With G0W0@ωB97X-D3(BJ)//ωB97X-D3(BJ), we obtain for gaseous isoprene (name: 2-methyl-1,3-butadiene) (remark: not checked against measurements) an ionization energy of occupied level 12, counted from the highest, degenerate levels grouped of 22.4 eV, an ionization energy of occupied level 13, counted from the highest, degenerate levels grouped of 23.7 eV and an ionization energy of occupied level 14, counted from the highest, degenerate levels grouped of 25.8 eV.